Computed values

ordered Sc$_{0.125}$In$_{0.125}$Al$_{0.75}$N (space group C2/m); DFT (r2SCAN); formation energy -1.30 eV per atom
Rb2MnI6 (space group Fm-3m); MS0; maximum atom-resolved spin moment 3.319 μB